Simulation summary

According to SevenNet-0 (machine-learned potential), tetragonal Zn2SiSe4 in I-42d, No. 122 has a G_Hill of 13.39 GPa, a Hill-averaged Young's modulus of 35.36 GPa, a C11 of 41.44 GPa, a C12 of 26.54 GPa, a C13 of 27.68 GPa and a C33 of 50.34 GPa.
According to ωB97X, tetragonal Ca2GaO3Br in P4/nmm, No. 129 (pressurized to 9 GPa) has a calculated E_gap of 10.20 eV.